gas-phase reaction AlH3 → AlH + H2 by CCSD(T)//PBE0-D3(BJ) (remark: not checked against measurements) → 298 K reaction enthalpy 119.6 kJ mol⁻¹